Computed values

Q: What does r2SCAN+U give for orthorhombic CrScZnO4 (Imma)?
A: The isochoric specific heat at 298 K is 0.578 J/(g K).

Task: estimate the r2SCAN+U result for trigonal CoNiMgF6 (P-31c).
Answer: isochoric specific heat at 298 K 0.729 J/(g K)

Task: estimate the r²SCAN result for cubic RaF2 (Fm-3m).
Answer: isochoric specific heat at 298 K 0.267 J/(g K)

Task: estimate the r2SCAN+rVV10 result for trigonal Ba3Se2S (P-3m1).
Answer: isochoric specific heat at 298 K 0.242 J/(g K)

Task: estimate the r2SCAN+U result for monoclinic Ni2Li3SbO6 (C2/m).
Answer: isochoric specific heat at 298 K 0.648 J/(g K)

Task: estimate the r2SCAN+U+rVV10 result for trigonal Cr2MnO8 (P-3).
Answer: isochoric specific heat at 298 K 0.665 J/(g K)

Q: What does r2SCAN+rVV10 give for LiBH4·H2O (P21/c)?
A: The isochoric specific heat at 298 K is 2.58 J/(g K).

Task: estimate the r²SCAN result for Sr2CuO2Cl (R-3m).
Answer: isochoric specific heat at 298 K 0.428 J/(g K)

Q: What does r2SCAN+U give for orthorhombic Co2O3 (Pbca)?
A: The isochoric specific heat at 298 K is 0.480 J/(g K).

Task: estimate the r²SCAN result for monoclinic Mn5MgSe6 (C2/m).
Answer: isochoric specific heat at 298 K 0.373 J/(g K)

Q: What does r²SCAN give for monoclinic SnCu2F8 (C2/m)?
A: The isochoric specific heat at 298 K is 0.579 J/(g K).

Task: estimate the r²SCAN result for triclinic Al2MnSe3S (P1).
Answer: isochoric specific heat at 298 K 0.415 J/(g K)